Simulation summary

Within HSE06 ΔSCF on r²SCAN+rVV10 geometries, an O atom (bonded to C and Si) of intact adsorbed SiPh(OMe)3 on hydroxylated (-111) surface of monoclinic HfO2 with 2.3 terminal and 2.3 bridging OH groups per nm² (0.76 nm⁻² coverage) (remark: not checked against measurements) is found to have a core-level O 1s binding-energy shift (relative to O bonded to C and Si in gaseous SiPh(OMe)3, 1.42 and 1.63 Å from its heavy neighbours) of -1.26 eV.

Within HSE06 on r²SCAN geometries, an In atom (bonded to 5 O; to 6 O without the defect; 2.66 Å from the defect) at an O vacancy (charge +2; the missing O was bonded to 4 In; nearest metals In at 2.3 Å, In at 2.3 Å, In at 2.5 Å, In at 2.7 Å and Ga at 3.8 Å) in amorphous ternary oxide containing indium and gallium in a mole ratio of 2 to 1 (remark: such values missed their lab check, which had only other elements; a learned potential made the glass) is found to have a C_Q (e²qQ/h) of ¹¹⁵In of 415 MHz.

Within DFT (r2SCAN), Nb segregant at the Ti-terminated Cu(111)/TiN(111) coincidence interface (solute coverage 1 atom per 0.66 nm², 4:3 coincidence cell, 30° rotation, TiN strained -2.4% and -2.4%) (remark: not checked against measurements; an idealized interface, with no sites tried inside the TiN) is found to have a min E_seg vs. substitutional solute in bulk Cu (E_seg < 0: segregation favored) of -0.63 eV.

Within r²SCAN+rVV10//rev-vdW-DF2, CNH2 adsorbed on Al/Cu-terminated θ-CuAl2(101) (remark: the same calculation in rev-vdW-DF2 missed its lab check) is found to have a formation energy (gas-phase references: CH4, NH3, H2) of 2.22 eV.